When Rh$_{3}$InPb$_{2}$ in P$\bar{6}$m2, no. 187 is calculated with r²SCAN+rVV10, the transport spin polarisation P$_{t}$ (negative for minority spin) is 0.0 %, the rms electron velocity at the Fermi level is 5.58 10⁵ m/s, the minimum plasma energy ħω_p over all directions is 2.43 eV, the resistivity–MFP product is 15.9 10⁻¹⁶ Ω m², the (ρλ)_min (best transport axis) is 6.7 10⁻¹⁶ Ω m² and the ρ$_{0λ}$ along the worst transport axis is 49.3 10⁻¹⁶ Ω m².
We ran r2SCAN on CaGe in Cmcm, no. 63 and found that its transport spin polarisation P$_{t}$ (negative for minority spin) is 0.0 %.
When LaRh$_{3}$Ga$_{2}$ in P6/mmm, no. 191 is calculated with PBE, the transport spin polarisation P$_{t}$ (negative for minority spin) is 0.0 % and the plasma frequency spread Δω$_{p}$ (max − min) is 4.13 eV.
We ran r²SCAN+rVV10 on Hf$_{2}$In$_{5}$ in P4/mbm, no. 127 and found that its transport spin polarisation P$_{t}$ (negative for minority spin) is 0.0 %, its rms electron velocity at the Fermi level is 4.76 10⁵ m/s, its minimum plasma energy ħω_p over all directions is 2.24 eV, its resistivity–MFP product is 21.5 10⁻¹⁶ Ω m², its (ρλ)_min (best transport axis) is 10.4 10⁻¹⁶ Ω m² and its ρ$_{0λ}$ along the worst transport axis is 46.6 10⁻¹⁶ Ω m².
We ran r2SCAN on TiTeSe in P2$_{1}$/m, no. 11 and found that its transport spin polarisation P$_{t}$ (negative for minority spin) is 0.0 %.
When Li$_{5}$Pt$_{2}$ in Ibam, no. 72 is calculated with r²SCAN+rVV10, the transport spin polarisation P$_{t}$ (negative for minority spin) is 0.0 %, the rms electron velocity at the Fermi level is 6.29 10⁵ m/s, the minimum plasma energy ħω_p over all directions is 4.41 eV, the resistivity–MFP product is 15.6 10⁻¹⁶ Ω m², the (ρλ)_min (best transport axis) is 14.3 10⁻¹⁶ Ω m² and the ρ$_{0λ}$ along the worst transport axis is 17.8 10⁻¹⁶ Ω m².
We ran r²SCAN+rVV10 on Pt$_{3}$SbTe$_{2}$ in P$\bar{3}$m1, no. 164 and found that its transport spin polarisation P$_{t}$ (negative for minority spin) is 0.0 %, its rms electron velocity at the Fermi level is 7.50 10⁵ m/s, its minimum plasma energy ħω_p over all directions is 3.51 eV, its resistivity–MFP product is 13.1 10⁻¹⁶ Ω m², its (ρλ)_min (best transport axis) is 10.2 10⁻¹⁶ Ω m² and its ρ$_{0λ}$ along the worst transport axis is 30.6 10⁻¹⁶ Ω m².
We ran r²SCAN+rVV10 on La$_{3}$Ir$_{2}$C$_{2}$Br$_{2}$ in Immm, no. 71 and found that its transport spin polarisation P$_{t}$ (negative for minority spin) is 0.0 %, its rms electron velocity at the Fermi level is 6.32 10⁵ m/s, its minimum plasma energy ħω_p over all directions is 0.59 eV, its resistivity–MFP product is 20.3 10⁻¹⁶ Ω m², its (ρλ)_min (best transport axis) is 8.9 10⁻¹⁶ Ω m² and its ρ$_{0λ}$ along the worst transport axis is 442.6 10⁻¹⁶ Ω m².
When SnNb$_{5}$Se$_{8}$ in C2/m, no. 12 is calculated with r2SCAN, the transport spin polarisation P$_{t}$ (negative for minority spin) is 0.0 %, the minimum plasma energy ħω_p over all directions is 0.86 eV, the ω$_{p}$ (maximum over directions) is 2.53 eV, the resistivity–MFP product is 47.9 10⁻¹⁶ Ω m², the (ρλ)_min (best transport axis) is 25.1 10⁻¹⁶ Ω m² and the ρ$_{0λ}$ along the worst transport axis is 155.1 10⁻¹⁶ Ω m².
When AlTi$_{4}$N$_{5}$ in P4/nmm, no. 129 is calculated with r2SCAN, the transport spin polarisation P$_{t}$ (negative for minority spin) is 0.0 %, the minimum plasma energy ħω_p over all directions is 0.81 eV, the ω$_{p}$ (maximum over directions) is 6.98 eV, the resistivity–MFP product is 9.9 10⁻¹⁶ Ω m², the (ρλ)_min (best transport axis) is 6.7 10⁻¹⁶ Ω m² and the ρ$_{0λ}$ along the worst transport axis is 200.4 10⁻¹⁶ Ω m².
We ran r2SCAN on TiPdP in Pnma and found that its transport spin polarisation P$_{t}$ (negative for minority spin) is 19 %, its minimum plasma energy ħω_p over all directions is 2.00 eV, its ω$_{p}$ (maximum over directions) is 2.29 eV, its resistivity–MFP product is 27.8 10⁻¹⁶ Ω m², its (ρλ)_min (best transport axis) is 25.4 10⁻¹⁶ Ω m² and its ρ$_{0λ}$ along the worst transport axis is 33.8 10⁻¹⁶ Ω m².
When RuBe$_{12}$ in I4/mmm, no. 139 is calculated with PBE, the transport spin polarisation P$_{t}$ (negative for minority spin) is 0.0 %.
We ran r2SCAN on NiBi$_{2}$Se in R$\bar{3}$m, no. 166 and found that its transport spin polarisation P$_{t}$ (negative for minority spin) is 0.0 %, its minimum plasma energy ħω_p over all directions is 0.96 eV, its ω$_{p}$ (maximum over directions) is 3.77 eV, its resistivity–MFP product is 28.8 10⁻¹⁶ Ω m², its (ρλ)_min (best transport axis) is 20.0 10⁻¹⁶ Ω m² and its ρ$_{0λ}$ along the worst transport axis is 245.7 10⁻¹⁶ Ω m².
We ran r2SCAN on Ba$_{3}$Sr$_{2}$Ge$_{3}$ in I$\bar{4}$2m, no. 121 and found that its transport spin polarisation P$_{t}$ (negative for minority spin) is 0.0 %, its minimum plasma energy ħω_p over all directions is 0.55 eV, its ω$_{p}$ (maximum over directions) is 2.12 eV, its resistivity–MFP product is 61.8 10⁻¹⁶ Ω m², its (ρλ)_min (best transport axis) is 43.1 10⁻¹⁶ Ω m² and its ρ$_{0λ}$ along the worst transport axis is 465.3 10⁻¹⁶ Ω m².
We ran r²SCAN+rVV10 on Re2C in P63/mmc and found that its transport spin polarisation P$_{t}$ (negative for minority spin) is 0.0 %, its rms electron velocity at the Fermi level is 8.68 10⁵ m/s, its minimum plasma energy ħω_p over all directions is 5.12 eV, its resistivity–MFP product is 10.9 10⁻¹⁶ Ω m², its (ρλ)_min (best transport axis) is 6.7 10⁻¹⁶ Ω m² and its ρ$_{0λ}$ along the worst transport axis is 16.0 10⁻¹⁶ Ω m².
When Li$_{3}$SrNi$_{3}$N$_{3}$ in Pmm2, no. 25 is calculated with r²SCAN+rVV10, the transport spin polarisation P$_{t}$ (negative for minority spin) is 0.0 %, the rms electron velocity at the Fermi level is 6.14 10⁵ m/s, the minimum plasma energy ħω_p over all directions is 0.90 eV, the resistivity–MFP product is 12.1 10⁻¹⁶ Ω m², the (ρλ)_min (best transport axis) is 4.2 10⁻¹⁶ Ω m² and the ρ$_{0λ}$ along the worst transport axis is 364.8 10⁻¹⁶ Ω m².
We ran r2SCAN on SrPdP in P$\bar{6}$m2, no. 187 and found that its transport spin polarisation P$_{t}$ (negative for minority spin) is 0.0 %, its minimum plasma energy ħω_p over all directions is 0.58 eV, its ω$_{p}$ (maximum over directions) is 5.92 eV, its resistivity–MFP product is 17.0 10⁻¹⁶ Ω m², its (ρλ)_min (best transport axis) is 11.4 10⁻¹⁶ Ω m² and its ρ$_{0λ}$ along the worst transport axis is 938.4 10⁻¹⁶ Ω m².
When Hg$_{16}$Pb$_{7}$Se$_{5}$ in P4/mmm, no. 123 is calculated with r2SCAN, the transport spin polarisation P$_{t}$ (negative for minority spin) is 0.0 %, the minimum plasma energy ħω_p over all directions is 2.11 eV, the ω$_{p}$ (maximum over directions) is 4.71 eV, the resistivity–MFP product is 25.3 10⁻¹⁶ Ω m², the (ρλ)_min (best transport axis) is 19.3 10⁻¹⁶ Ω m² and the ρ$_{0λ}$ along the worst transport axis is 67.1 10⁻¹⁶ Ω m².
When Mn$_{3}$GeH in Pm$\bar{3}$m, no. 221 is calculated with r2SCAN, the transport spin polarisation P$_{t}$ (negative for minority spin) is 0.0 %, the minimum plasma energy ħω_p over all directions is 3.08 eV, the ω$_{p}$ (maximum over directions) is 3.08 eV, the resistivity–MFP product is 18.7 10⁻¹⁶ Ω m², the (ρλ)_min (best transport axis) is 18.7 10⁻¹⁶ Ω m² and the ρ$_{0λ}$ along the worst transport axis is 18.7 10⁻¹⁶ Ω m².
When SrCaGa$_{6}$ in Imma, no. 74 is calculated with r²SCAN+rVV10, the transport spin polarisation P$_{t}$ (negative for minority spin) is 0.0 %, the rms electron velocity at the Fermi level is 6.62 10⁵ m/s, the minimum plasma energy ħω_p over all directions is 1.17 eV, the resistivity–MFP product is 24.8 10⁻¹⁶ Ω m², the (ρλ)_min (best transport axis) is 17.2 10⁻¹⁶ Ω m² and the ρ$_{0λ}$ along the worst transport axis is 182.2 10⁻¹⁶ Ω m².
We ran r2SCAN on La$_{3}$Y$_{2}$Si$_{3}$ in P6$_{3}$/mcm, no. 193 and found that its transport spin polarisation P$_{t}$ (negative for minority spin) is -6 %, its minimum plasma energy ħω_p over all directions is 1.86 eV, its ω$_{p}$ (maximum over directions) is 2.19 eV, its resistivity–MFP product is 36.0 10⁻¹⁶ Ω m², its (ρλ)_min (best transport axis) is 29.7 10⁻¹⁶ Ω m² and its ρ$_{0λ}$ along the worst transport axis is 40.2 10⁻¹⁶ Ω m².
We ran r2SCAN on Ti$_{3}$O$_{4}$ in I4/mmm, no. 139 and found that its transport spin polarisation P$_{t}$ (negative for minority spin) is 0.0 %, its minimum plasma energy ħω_p over all directions is 2.30 eV, its ω$_{p}$ (maximum over directions) is 7.17 eV, its resistivity–MFP product is 9.4 10⁻¹⁶ Ω m², its (ρλ)_min (best transport axis) is 6.6 10⁻¹⁶ Ω m² and its ρ$_{0λ}$ along the worst transport axis is 59.8 10⁻¹⁶ Ω m².
We ran r2SCAN on Sr$_{2}$Cu$_{2}$O$_{5}$ in Pbam, no. 55 and found that its transport spin polarisation P$_{t}$ (negative for minority spin) is 0.0 %, its minimum plasma energy ħω_p over all directions is 0.81 eV, its ω$_{p}$ (maximum over directions) is 2.18 eV, its resistivity–MFP product is 56.5 10⁻¹⁶ Ω m², its (ρλ)_min (best transport axis) is 30.7 10⁻¹⁶ Ω m² and its ρ$_{0λ}$ along the worst transport axis is 125.2 10⁻¹⁶ Ω m².
We ran r²SCAN+rVV10 on NiTe in R$\bar{3}$m, no. 166 and found that its transport spin polarisation P$_{t}$ (negative for minority spin) is 0.0 %, its rms electron velocity at the Fermi level is 5.29 10⁵ m/s, its minimum plasma energy ħω_p over all directions is 3.96 eV, its resistivity–MFP product is 11.2 10⁻¹⁶ Ω m², its (ρλ)_min (best transport axis) is 10.0 10⁻¹⁶ Ω m² and its ρ$_{0λ}$ along the worst transport axis is 15.0 10⁻¹⁶ Ω m².